First-principles data

cubic Fe11Si5 in Pm-3m; PBEsol+SOC; density of states within about 0.4 eV of the Fermi level: 0.790 states/eV per atom; largest spin moment on one atom: 2.528 μB; largest orbital moment on one atom, in size: 0.049 μB
tetragonal TiAu4 in I4/m, Hf replacing Au (Hf_{Au}), doped with 4.17% hafnium; DFT (PBEsol); density of states within about 0.4 eV of the Fermi level: 0.664 states/eV per atom